Na2MnIr2S6 (C2/m)
functional: HSE
computed band gap: 0.96 eV

Sc2Ir2Ga3Al (Cm)
functional: r²SCAN
DOS at E_F: 0.55 per eV per atom

Ni5GaAl2 (Cmmm)
functional: r²SCAN
lightness (L*): 81
a* coordinate in CIELAB color space: -1
CIE 1976 b* coordinate: 12
CIELAB chroma C*: 12

Ru7IrO16 (Immm)
functional: r²SCAN
nearest-neighbour Ru–O distance: 1.93 Å
nearest-neighbour Ir–O distance: 1.94 Å

CaGeO3 (calcium metagermanate) (P-1)
functional: r²SCAN shifted to the HSE06 gap
lowest photon energy with direct absorption coefficient α_dir ≥ 1 μm⁻¹: 5.33 eV
computed absorption onset energy minus bandgap: 0.10 eV
lowest photon energy with direct absorption coefficient α_dir ≥ 10 μm⁻¹: 6.24 eV
α at 589 nm (direct transitions only): 0.00 per μm
ideal PCE at 0.5 μm absorber thickness (direct transitions only): 0.0 %

C26H30N4O9 (C2)
functional: r²SCAN + SOC
VB spin splitting: 1 meV
conduction band spin-splitting energy: 0.00 meV

Y3Ir2 (R-3)
functional: r²SCAN
Fermi-level DOS projected onto Y 4d orbitals (per eV per Y atom): 0.54
Fermi-level DOS projected onto Ir 5d orbitals (per eV per Ir atom): 0.23

CdCr2(P2O7)2 (P-1)
functional: r²SCAN+U
density of states effective mass for electrons: 1.6 m0
300 K effective density of conduction-band states N_C: 5.1e+19 cm⁻³
energy difference from the first conduction band to the next with the same spin: 0.19 eV
energy separation to the opposite-spin conduction band minimum: 0.09 eV
m_h: 4.6 m0
m_h* (DOS): 2.8 m0

BaZn2O3 (Immm)
functional: r²SCAN
hole effective mass along [010]: 0.46 m0
effective hole mass parallel to a: 1.9 m0
c-axis hole effective mass: 6.9 m0

HgAlF5 (Immm)
functional: r²SCAN
computed smallest valence-to-conduction band separation at the same k-point: 3.67 eV
computed band gap including spin-orbit coupling: 3.34 eV

Y4Rh4Ga (C2/m)
functional: r²SCAN
DOS at E_F: 0.52 per eV per atom

SrBi4Si3O13 (P63)
functional: r²SCAN shifted to the HSE06 gap + SOC
lowest photon energy with direct absorption coefficient α_dir ≥ 1 μm⁻¹: 4.33 eV
computed absorption onset energy minus bandgap: 0.10 eV
lowest photon energy with direct absorption coefficient α_dir ≥ 10 μm⁻¹: 4.46 eV
α at 589 nm (direct transitions only): 0.00 per μm
ideal PCE at 0.5 μm absorber thickness (direct transitions only): 0.0 %

TbOsGa3 (Pm-3m)
functional: r²SCAN
Im ε_inter at ħω = 3 eV: 16
Im ε_inter at ħω = 5 eV: 11

AlAsO3 (R-3)
functional: HSE
computed band gap: 5.11 eV

La3Au9Ga2 (Immm)
functional: r²SCAN
density of states at the Fermi energy including spin-orbit interaction: 0.53 per eV per atom

CaIn2Bi2 (Cmcm)
functional: r²SCAN+rVV10
Fermi-level DOS projected onto Ca 3d orbitals (per eV per Ca atom): 0.27
Fermi-level DOS projected onto In 5s orbitals (per eV per In atom): 0.14
Fermi-level DOS projected onto In 5p orbitals (per eV per In atom): 0.22
Fermi-level DOS projected onto Bi 6s orbitals (per eV per Bi atom): 0.024
Fermi-level DOS projected onto Bi 6p orbitals (per eV per Bi atom): 0.50

ZrRhIrAl (F-43m)
functional: r²SCAN
per-atom electron population of the occupied Zr(4d) states: 2.9
occupied Zr 4d band center relative to the Fermi level: -3.81 eV
per-atom electron population of the occupied Rh(4d) states: 8.4
occupied Rh 4d band center relative to the Fermi level: -3.29 eV
per-atom electron population of the occupied Ir(5d) states: 8.0
occupied Ir 5d band center relative to the Fermi level: -3.61 eV

IrAl6Ge2 (P-62m)
functional: r²SCAN
lightness (L*): 83
a* coordinate in CIELAB color space: 0.00
CIE 1976 b* coordinate: -3
CIELAB chroma C*: 3

SrCeInBr6 (P-31c)
functional: r²SCAN+U shifted to the HSE06 gap
lowest photon energy with direct absorption coefficient α_dir ≥ 1 μm⁻¹: 4.49 eV
computed absorption onset energy minus bandgap: 0.58 eV
lowest photon energy with direct absorption coefficient α_dir ≥ 10 μm⁻¹: 5.74 eV
α at 589 nm (direct transitions only): 0.00 per μm
ideal PCE at 0.5 μm absorber thickness (direct transitions only): 0.0 %

Ba2MgAu4Ga3 (P-4m2)
functional: r²SCAN
lightness (L*): 84
a* coordinate in CIELAB color space: -2
CIE 1976 b* coordinate: 2
CIELAB chroma C*: 3

Sr(BF4)2 (strontium tetrafluoroborate) (C2/m)
functional: r²SCAN shifted to the HSE06 gap
lowest photon energy with direct absorption coefficient α_dir ≥ 1 μm⁻¹: 11.25 eV
computed absorption onset energy minus bandgap: 0.43 eV
lowest photon energy with direct absorption coefficient α_dir ≥ 10 μm⁻¹: 11.70 eV
α at 589 nm (direct transitions only): 0.00 per μm
ideal PCE at 0.5 μm absorber thickness (direct transitions only): 0.0 %

C6H11AlCl2O (P-1)
functional: r²SCAN+rVV10
modulus of the oxygen nuclear quadrupole coupling e²Qq/h: 7.90 MHz
maximum oxygen nuclear quadrupole resonance (NQR) frequency: 2.19 MHz

Ni2Pd3O8 (C2/m)
functional: r²SCAN+U
rigidity modulus: 61.8 GPa
elastic modulus (E): 163 GPa
Poisson's ratio ν: 0.32
mass density: 6.59 g/cm³
incompressibility K: 136 GPa
universal elastic anisotropy index: 0.96

HfPd6In5 (Cmmm)
functional: r²SCAN
electric field gradient V_zz at Hf: 4.45 ×10²¹ V/m²
asymmetry parameter of the electric field gradient at Hf: 0.61
modulus of the hafnium nuclear quadrupole coupling e²Qq/h: 363 MHz
maximum hafnium nuclear quadrupole resonance (NQR) frequency: 74.7 MHz